{"compound": "gallium dangling bond back-bonded to three N atoms with an Cl atom added, near the interface of Si3N4 on the polar faces of Al0.25Ga0.75N", "system": "0.6 Å from interface 1 on the Al0.25Ga0.75N side, metal-face Al0.25Ga0.75N(0001) in contact with Si3N4", "method": "r2SCAN meta-GGA", "remark": "one site in one model; the defect moves or rebonds away from this site; the site was built around H, so may be tight; a lower structure may be missing; the passivant also bonds to other atoms; not checked against measurements", "binding energy (positive if bound) relative to a free Cl atom (Fermi level at the CBM of Al0.25Ga0.75N) [eV]": 2.52}
{"compound": "a C dangling bond (backed by three Si) with added Cl near the interface of SiO2 on the polar faces of 4H-SiC", "system": "0.9 Å into the 4H-SiC from interface 2, the C face, (000-1), of 4H-SiC against SiO2", "method": "HISS", "remark": "one site in one model; the site was built around H, so may be tight; a lower structure may be missing; not checked against measurements", "binding energy (positive if bound) relative to a free Cl atom (charge 0 before and after) [eV]": 0.71, "binding energy (positive if bound) relative to a free Cl atom (Fermi level at the VBM of 4H-SiC) [eV]": 0.71, "binding energy (positive if bound) relative to a free Cl atom (Fermi level at mid-gap of 4H-SiC) [eV]": 0.71, "binding energy (positive if bound) relative to a free Cl atom (Fermi level at the CBM of 4H-SiC) [eV]": -0.69}